{"formula": "Mn₃Fe₇Ni₂Pd₂", "sg": "P4mm", "xc": "SevenNet-l3i5 (machine-learned potential)", "enthalpy of formation [eV/atom]": -0.1}
{"formula": "C₁₄H₂₄Sn₂", "sg": "C2/m", "xc": "r2SCAN+D3(BJ)", "enthalpy of formation [eV/atom]": 0.0}